With HSE, we obtain for a neutral missing Sn atom (next to 5 S and 1 Se) in a sheet of Pt1 S5 Se1 Sn2 (27-atom supercell, referenced to the pure elements) a formation energy of 4.24 eV.
With r²SCAN, we obtain for a neutral missing Ga atom in B1 Ga2 Ru2 Y1 (P4/mmm, No. 123) (24-atom supercell, referenced to the pure elements) a formation energy of 2.52 eV.
Calculations on a neutral missing Ca atom in cotunnite-type calcium hydride (calcium-rich, 24 atoms/cell) with GGA-PBEsol yield a formation energy of 3.85 eV.
With SCAN, we obtain for neutral antisite Ti on the Hf sublattice in Hf2 Si2 Ti1 (P4/mbm, No. 127) (30-atom supercell, referenced to the pure elements) (remark: doubtful: it includes the strain energy of another functional's geometry) a formation energy of 0.24 eV.
With r²SCAN+SOC, we obtain for a neutral missing Sn atom (site 2 of 2) in Cd2 Mg1 Se5 Sn2 (Cm, No. 8) (30-atom supercell, referenced to the pure elements) (remark: doubtful: it includes the strain energy of another functional's geometry) a formation energy of 0.35 eV.
Calculations on a neutral N interstitial in IrCu2Al3 (P4/mmm) (24-atom cell, from the pure elements) with PET-OMat-S (machine-learned potential) yield a formation energy of 0.83 eV.
With r²SCAN+rVV10, we obtain for a neutral missing Rb atom in As2 Cu3 K2 Rb1 (R3̄m, No. 166) (32-atom supercell, referenced to the pure elements) a formation energy of 2.06 eV.
With rMS-RPBEl, we obtain for a neutral missing Ge atom in Ca2 Ge1 Si1 Zn2 (P6̄m2, No. 187) (24-atom supercell, referenced to the pure elements) (remark: doubtful: it includes the strain energy of another functional's geometry) a formation energy of 2.06 eV.
With HSE, we obtain for neutral antisite Ta on the Mo sublattice in Mo1 Ta7 (P2/m, No. 10) (tantalum-rich, 32 atoms/cell) (remark: doubtful: it includes the strain energy of another functional's geometry) a formation energy of -0.19 eV.
With r²SCAN+SOC, we obtain for neutral antisite Ga on the La sublattice in Ga2 La1 Zr2 (I4/mmm, No. 139) (25-atom supercell, referenced to the pure elements) (remark: doubtful: it includes the strain energy of another functional's geometry) a formation energy of 3.39 eV.
With GGA-PBEsol, we obtain for a neutral Rb interstitial in Mn3 Rb2 S4 (C2/m, No. 12) (36-atom supercell, referenced to the pure elements) (remark: not the ground state) a formation energy of 0.84 eV.
With GGA-PBEsol, we obtain for a neutral S interstitial in Cu4 La4 O4 S1 Se3 (P4mm, No. 99) (32-atom supercell, referenced to the pure elements) a formation energy of 1.63 eV.
With r²SCAN, we obtain for neutral antisite Sn on the Au sublattice (4-fold site) in Al1 Au2 Ba1 Sn1 (P4/nmm, No. 129) (30-atom supercell, referenced to the pure elements) a formation energy of 0.55 eV.
Calculations on a neutral missing vanadium atom in Si6 Ti1 V2 (C222, No. 21) (36-atom supercell, referenced to the pure elements) with WC (remark: doubtful: it includes the strain energy of another functional's geometry) yield a formation energy of 3.61 eV.
With rVV10, we obtain for neutral antisite Ta on the Te sublattice (2-fold site) in Ta1 Te5 (Cmcm, No. 63) (tantalum-rich, 36 atoms/cell) (remark: doubtful) a formation energy of 1.54 eV.
Calculations on neutral antisite Ga on the Sb sublattice in As4 Ga5 Sb1 (I4̄, No. 82) (40-atom supercell, referenced to the pure elements) with r²SCAN (remark: doubtful) yield a formation energy of 1.63 eV.